1. clean α-Al₂O₃(0001), surface Al atom (bonded to 3 O, and to Cl of the adsorbate; 0.5 Å above the adsorbate-free surface's top heavy atom) beside reacted SiCl4 (split into Cl3Si (on Al and O) and Cl (on Al)), at a coverage of 0.73/nm²: PBEsol ΔSCF on r2SCAN+rVV10 geometries (remark: its lab check passed, but had no case like this; its calibration, in a metal, may not carry over; other products may be lower) Al 2p3/2 core ionization energy (relative to the vacuum level of the surface with no adsorbate, calibrated using one experimental peak) 77.75 eV